| crystal | space group | theory | result |
|---|---|---|---|
| orthorhombic YMgCu10 | No. 47 | r²SCAN | dNN(Cu–Cu) 2.42 Å; Mg–Cu nearest-neighbor distance 2.73 Å; Y–Cu nearest-neighbor distance 2.89 Å |
| monoclinic Ni3RhCu2 | No. 15 | r²SCAN | Ni–Cu nearest-neighbor distance 2.47 Å; Ni–Rh nearest-neighbor distance 2.50 Å |